DFT results

W2S3Te in Pmn21, #31, bromine replacing tellurium (Br_{Te}), site fraction 1/4 by r2SCAN+rVV10 (remark: doubtful: it includes the strain energy of another functional's geometry) -> substitution energy 0.5 eV